Task: estimate the LAK result for a neutral vacant barium site (VBa) in cubic Ba₂RuH₆ (Fm3̄m, no. 225) (36-site supercell, all Δμ = 0 relative to the elemental phases) (remark: doubtful: it includes the strain energy of another functional's geometry).
Answer: formation energy 5.65 eV

Task: estimate the hybrid DFT (HSE06) result for tetragonal AuZn₄Ga (P4/mmm, no. 123).
Answer: theoretical band gap 0.00 eV

Task: estimate the DFT (r2SCAN) result for the rhombohedral Co₄Pd₂Ni (112̄0) surface (R3m, no. 160) (3.9 Å slab).
Answer: magnetic moment 1.36 μB per atom

Q: What does DFT-PBEsol give for a neutral gold interstitial defect (Auᵢ) in B1 indium monoarsenide (calculated in a cell of 32 atoms)?
A: The density of states N(E) averaged over approximately EF ± 0.4 eV is 0.476 states/eV per atom.

Task: estimate the MVS result for rhombohedral Hf₂C (R3̄m, no. 166).
Answer: density of states N(E) averaged over approximately EF ± 0.2 eV 0.569 states/eV per atom and Fermi velocity averaged over the Fermi surface 4.020 10⁵ m/s

Task: estimate the PET-OMat-S (machine-learned potential) result for SrCaAg (C2/m).
Answer: E_form -0.24 eV atom⁻¹

Task: estimate the HISS+SOC result for the orthorhombic TlCO₂H (0 0 1) surface (Pnna, no. 52) (8.7 Å slab).
Answer: conduction band minimum below the vacuum level 3.04 eV

Task: estimate the DFT-PBEsol result for the monoclinic RuNi₄Al₅ (1 0 0) surface (C2/m, no. 12) (5.9 Å slab).
Answer: density of states N(E) averaged over approximately EF ± 0.2 eV 0.495 states/eV per atom

Q: What does BEEF-vdW give for the tetragonal Ag₂CuSnSe₄ (1 0 0) surface (I4̄2m, no. 121) (14.2 Å slab) (remark: doubtful: it includes the strain energy of another functional's geometry)?
A: The specific surface energy is 0.44 J m-2.

Task: estimate the DFT (r2SCAN) result for a 2D form of monoclinic In₃Ga₅Se₄S₄ (Pm, no. 6) (1 layer thick).
Answer: conduction-band effective mass 0.26 m_0

Task: estimate the MS0 result for a gallium dopant on a boron site (GaB) in monoclinic TaAlB (C2/c, no. 15) (1 out of 10).
Answer: density of states N(E) averaged over approximately EF ± 0.4 eV 0.343 states/eV per atom

Task: estimate the DFT-PBEsol result for the orthorhombic HfZrCoNi (1 1 0) surface (Amm2, no. 38) (5.0 Å slab).
Answer: specific surface energy 1.94 J m-2

Q: What does DFT-PBEsol give for orthorhombic La₅Ir₂Sn (Fmmm, no. 69)?
A: The density of states N(E) averaged over approximately EF ± 0.4 eV is 0.939 states/eV per atom.

Task: estimate the DFT (r2SCAN) result for a neutral vacant chlorine site (VCl) in elpasolite caesium sodium bismuth chloride (calculated in a cell of 30 atoms).
Answer: mean radial displacement of the defect's first coordination shell (positive outward) -0.123 angstrom and maximum displacement of a host atom from its unrelaxed position 0.381 angstrom

Task: estimate the DFT-PBEsol result for a neutral vacant oxygen site (VO) (site 1 of 3) in triclinic Sr₂ZrTaO₆ (P1̄, no. 2) (calculated in a cell of 30 atoms).
Answer: density of states N(E) averaged over approximately EF ± 0.4 eV 0.280 states/eV per atom

Task: estimate the DFT (r2SCAN) result for the (010) surface of ZrTiN2 (C2/m) (7.8 Å film).
Answer: density of states N(E) averaged over approximately EF ± 0.2 eV 0.506 states/eV per atom